DFT results

MgTi2O4 (Fd-3m), +1% biaxial strain in the (110) plane by r²SCAN => mass density 4.008 g/cm3, mean NN distance 1.986 Å, shortest center-to-vertex distance in the O coordination polyhedron 1.960 Å, first-shell O bond distance (max.) 2.056 Å, perpendicular strain ε⊥ along the (110) normal -1.035 %; vs experiment: unstrained MgTi2O4 (spinel, Fd-3m): density = 4.05 g/cm³ (pycnometry)
LaPt2Cd2 (I4/mmm) by r²SCAN => density of states N(E) averaged over approximately EF ± 0.2 eV 0.464 states/eV per atom, orientationally averaged unscreened plasma frequency 4.774 eV, free-carrier plasma energy in the ab plane 4.526 eV, ħω_p,c 5.233 eV, product of resistivity and electron mean free path, averaged over directions 14.84 10⁻¹⁶ Ω m², resistivity–mean free path product in the basal plane 16.28 10⁻¹⁶ Ω m²
Ruddlesden-Popper Ba2SnO4 (I4/mmm), +1% axial strain along [001] at fixed cross-section by r²SCAN => calculated direct gap Eg,dir 3.654 eV
InNbO4 (F-43m) by GGA-PBEsol => G_Hill 10.13 GPa, aggregate Young's modulus Y (VRH) 29.09 GPa, elastic tensor component C11 82.67 GPa, elastic tensor component C12 71.31 GPa, elastic tensor component C44 14.92 GPa
MgH4O2I2 (C2/m) by r2SCAN+D3(BJ) => cell volume per atom 19.0 Å^3/atom
Rb2NaP (P63/mmc), (0001) in-plane biaxial strain of +1.5%, no out-of-plane cell relaxation by DD-RSH-CAM => calculated electronic band gap 1.07 eV
Li2HgCl3I (P1) by DD-r2SCANH => calculated electronic band gap 4.93 eV
MnCoNiMg (F-43m) by HSE => calculated electronic band gap 0.00 eV